Computed values

* reaction cyclo[C(CHC)CHCHCHCH]* → CHCHCHC(CH)CHC* on Rh(111) precovered with 4.0 CO per nm², supercell area of 1.01 nm²: optB88-vdW//rev-vdW-DF2 (remark: not checked against measurements) reaction energy (each species adsorbed separately) 0.74 eV
* the reaction CC(O)O* → CO2* + C* on Cu(111): optB88-vdW//rev-vdW-DF2 (remark: not checked against measurements) reaction energy (each species adsorbed separately) 0.41 eV
* O-precovered Ru(0001) (θ = 0.25 ML, hcp hollows, 2×2 structure), reaction Ru(dmbd)(CO)3 → Ru(dmbd)(CO)2* + CO* (Ru(dmbd)(CO)3 = tricarbonyl(2,3-dimethylbutadiene)ruthenium), surface cell area 1.01 nm²: optB88-vdW//r²SCAN+rVV10 (remark: not checked against measurements) reaction energy (from the separated reactants to the adsorbed products) -3.06 eV
* decomposition of adsorbed SiH₃SiH₂SiH₂ to adsorbed SiH₂SiH₂ and adsorbed SiH₃ on Co/Si-terminated CoSi(100): r²SCAN+rVV10//rev-vdW-DF2 (remark: not checked against measurements; an adsorbate has partly split; the slab's lower magnetic state isn't used) reaction energy (each species adsorbed separately) 0.00 eV
* a-HfO₂ slab with 6.7 surface OH per nm², reaction [I]* + Hf(NMe2)4 → NMe2* + [I]Hf(NMe2)3 (Hf(NMe2)4 = tetrakis(dimethylamido)hafnium) at a full inhibitor layer of iodoethane (bound by EtI → C2H5* + I*; 1.7 per nm²), less one molecule per cell,, surface cell area 1.19 nm²: optB88-vdW//r²SCAN+rVV10 (remark: not checked against measurements; in the adsorbed product the ligand only bridges to the surface; one patch of a glass that a learned potential made; other bonds change too) reaction energy (from the separated reactants to the adsorbed products) -1.99 eV
* loss of N(CH₃)₂ from surface-bound AlH₂(N(CH₃)₂), giving AlH₂* + N(CH₃)₂*, on Al/Co-terminated CoAl(110): rev-vdW-DF2 (remark: this method puts whole depositions too far uphill) reaction energy (each species adsorbed separately) 0.71 eV
* reaction step from Al(CH₃)₃* and WCl₆* to Al(CH₃)₃Cl* and WCl₅* on the W(110) facet: r²SCAN+rVV10//rev-vdW-DF2 (remark: this method puts whole depositions too far uphill; a bond is so stretched that an adsorbate may be little more than its pieces) reaction energy (each species adsorbed separately) -4.11 eV
* amorphous InGaZnO₄ with an areal OH density of 6.9 groups/nm², reaction O-H* + O-AlCl2* → (O)2AlCl* + HCl (later ligand exchange; following O-H* + AlCl3 → O-AlCl2* + HCl; the grafted Al is bonded to one O and one OH of the surface), 1.16 nm² supercell: RPBE//r²SCAN+rVV10 (remark: not checked against measurements; may be largely strain; one patch of a glass that a learned potential made; other bonds change too) reaction energy (to the separated products) 1.27 eV
* phosphosilicate glass with one P to eight Si (modelled as Si32P4O74), reaction Si-O + HBr → Si-Br + H-O of one molecule with one Si-O bond, at one 1.61 Å bond picked as typical, with the attacked Si bonded to 4 O, and the leaving O to 2 Si at an angle of 162° to the bond: r²SCAN+rVV10 (remark: this method missed its lab check on reaction energies; the glass is a bond-switching model; the attacked bond doesn't fully break) reaction energy (from the free gas and the empty glass, negative if favourable) 1.29 eV
* decomposition of adsorbed CH₃NCH₂CH to adsorbed CH₃N and adsorbed CH₂CH on Ni/Si-terminated NiSi(111): rev-vdW-DF2 (remark: not checked against measurements) reaction energy (each species adsorbed separately) -0.58 eV
* the reaction Al(CH3CH(CH2)CH3)Cl* → AlCl* + CH3CH(CH2)CH3* on Al/Sc-terminated Al3Sc(111): RPBE//rev-vdW-DF2 (remark: this method puts whole depositions too far uphill) reaction energy (each species adsorbed separately) 0.41 eV
* otherwise H-terminated Si(001)-(2×1) with rebonded SB steps, reaction SiHCl(g) → SiHCl* (addition to dangling bonds; the Si atom bridges the two sites) at the two atoms of the upper terrace's last dimer (bare Si and bare Si), 4.73 nm² supercell: RPBE//r²SCAN+rVV10 (remark: not checked against measurements) reaction energy (from the separated reactants to the product) -2.65 eV
* the reaction Co(acac)3* → Co(CH3C(O)CHC(CH2)O)(acac)2* + H* on Si-terminated CoSi2(111), acac: acetylacetonate: r²SCAN+rVV10//rev-vdW-DF2 (remark: this method puts whole depositions too far uphill) reaction energy (each species adsorbed separately) -1.04 eV
* AlH(CH₃)₂F(ads) → Al(CH₃)₂F(ads) + H(ads) on Al-terminated Al₃Ta(110): rev-vdW-DF2 (remark: this method puts whole depositions too far uphill) reaction energy (each species adsorbed separately) 0.23 eV
* the reaction Mo((CH3)3CN)* → Mo* + (CH3)3CN* on Si-terminated hexagonal MoSi2(10-11): rev-vdW-DF2 (remark: this method puts whole depositions too far uphill) reaction energy (each species adsorbed separately) 0.50 eV
* elementary step (CH₃)₃CN* + * → CH₃C(CH₂)(CH₃)N* + H* on Mo(321): RPBE//rev-vdW-DF2 (remark: not checked against measurements) reaction energy (each species adsorbed separately) -0.28 eV
* Nb(110) with 7.3 F/nm² on the terrace, etch step *NbO + *F → NbOF(g) (the Nb is an adatom, and takes F from the terrace), 1.23 nm² supercell: rev-vdW-DF2//r²SCAN+rVV10 (remark: not checked against measurements; its electronic state is in doubt) reaction energy (to the adsorbed products, before desorption) -0.02 eV, reaction energy (to the adsorbed product in its lowest form found) -0.32 eV
* elementary step N₂H₄* + * → NH₂NH* + H* on Ir(111): optB88-vdW//rev-vdW-DF2 (remark: not checked against measurements) reaction energy (each species adsorbed separately) -0.30 eV
* amorphous SiO2 with 4.1 OH per nm², reaction Ru(chd)(CO)3 → Ru(chd)(CO)2* + CO (Ru(chd)(CO)3 = tricarbonyl(1,3-cyclohexadiene)ruthenium) at a full inhibitor layer of butylphosphonic acid (bound by BuPO3H2 + OH* → PC4H10O3* + H2O; 3.4 per nm²), less one molecule per cell,, 1.45 nm² cell: rev-vdW-DF2//r²SCAN+rVV10 (remark: not checked against measurements; one patch of a glass that a learned potential made; the slab has a lower form) reaction energy (from the separated reactants to the adsorbed products) 1.30 eV, reaction energy (from the separated reactants to the separated products) 1.44 eV
* bare TiN(100), reaction Mo(PhEt)2 → C16H19Mo* + H* (by C-H scission, on the surface's metal atoms; Mo(PhEt)2 = bis(ethylbenzene)molybdenum) at a full inhibitor layer of pyridine (bound by pyridine → C5H4N* + ½ H2; 4.5 per nm²), 1.78 nm² cell: r²SCAN+rVV10 (remark: not checked against measurements; a structure isn't fully relaxed; other bonds change too; the inhibitors move aside, over an unknown barrier) reaction energy (from the separated reactants to the adsorbed products) 0.23 eV
* the reaction CH3CH2CH2CH2* → CH3CH2CH2CH* + H* on Al-terminated γ-TiAl(110): r²SCAN+rVV10//rev-vdW-DF2 (remark: not checked against measurements; the slab's lower magnetic state isn't used) reaction energy (each species adsorbed separately) -0.67 eV
* the reaction Al(CH3CH(CH2)CH3)2(Me-amd)* → Al(CH3CH(CH2)CH3)(Me-amd)* + CH3CH(CH2)CH3* on Al/Ni-terminated NiAl(110), Me-amd: N,N'-dimethylacetamidinate: rev-vdW-DF2 (remark: this method puts whole depositions too far uphill) reaction energy (each species adsorbed separately) -0.18 eV
* the reaction Ti(CH3)Cp2* → Ti(CH3)(Cp)* + (Cp)* on Si-terminated C54-TiSi2(111): optB88-vdW//rev-vdW-DF2 (remark: this method puts whole depositions too far uphill; the surface itself rearranges) reaction energy (each species adsorbed separately) 0.22 eV
* MoF₂(ads) → MoF(ads) + F(ads) on Si-terminated Mo₃Si(110): optB88-vdW//rev-vdW-DF2 (remark: this method puts whole depositions too far uphill) reaction energy (each species adsorbed separately) -0.49 eV
* organosilicate glass (SiCOH) with two methyl groups to three Si (modelled as Si27C18O45H54), reaction Si-O + H2S → Si-SH + H-O of one molecule with one Si-O bond, lowest found in a search over such bonds: rev-vdW-DF2 on r²SCAN+rVV10 geometries (remark: the same calculation in r2SCAN+rVV10 missed its lab check on reaction energies; the glass is a bond-switching model) reaction energy (from the free gas and the empty glass, negative if favourable) 0.15 eV
* AlH(CH₃)* dissociation to Al(CH₃)* + H* on the RhAl(110) surface exposing both Al and Rh: rev-vdW-DF2 (remark: this method puts whole depositions too far uphill; a bond is so stretched that an adsorbate may be little more than its pieces) reaction energy (each species adsorbed separately) -0.08 eV
* NHNH* dissociation to NHN* + H* on the HfN(100) surface exposing both Hf and N: RPBE//rev-vdW-DF2 (remark: not checked against measurements; the program warned about an electronic state) reaction energy (each species adsorbed separately) 0.28 eV
* hydroxylated β-Ga2O3(010), with 5.8 terminal OH and 5.8 bridging OH per nm², reaction O-H* + O-Sn(NMe2)3* → (O)2Sn(NMe2)2* + HNMe2 (later ligand exchange; following O-H* + Sn(NMe2)4 → O-Sn(NMe2)3* + HNMe2; the grafted Sn is bonded to one O and one OH of the surface), 1.37 nm² cell: r²SCAN+rVV10 (remark: not checked against measurements; the initial surface has a lower form) reaction energy (to the separated products) 0.94 eV, reaction energy (to the separated products, at the best site found) 0.02 eV, reaction energy (to the adsorbed products, before desorption) -0.72 eV
* fragmentation of surface-bound SiCl₃OCH(CH₂N(CH₃)₂)(CH₃) into SiCl₃ and 1-dimethylamino-2-propanolate (dmap) adsorbates on δ-Ni₂Si(100) with nickel termination (lattice constants b < a < c), dmap: 1-dimethylamino-2-propoxide: rev-vdW-DF2 (remark: not checked against measurements) reaction energy (each species adsorbed separately) -0.79 eV
* Al(CH₃)ClF(ads) → Al(CH₃)Cl(ads) + F(ads) on Al-terminated Al₃Ti(110): r²SCAN+rVV10//rev-vdW-DF2 (remark: this method puts whole depositions too far uphill) reaction energy (each species adsorbed separately) 0.48 eV
* CH₃NCH₂(ads) → CH₃NCH(ads) + H(ads) on Al-terminated RuAl(100): rev-vdW-DF2 (remark: not checked against measurements) reaction energy (each species adsorbed separately) 0.14 eV
* bare (111) face of platinum, reaction MoCp2H2 → MoH2(C5H5)* + C5H5* (MoCp2H2 = bis(cyclopentadienyl)dihydridomolybdenum), surface cell area 1.07 nm²: rev-vdW-DF2//r²SCAN+rVV10 (remark: not checked against measurements; its electronic state is in doubt; the path was followed in a higher electronic state) reaction energy (from the separated reactants to the adsorbed products) -3.17 eV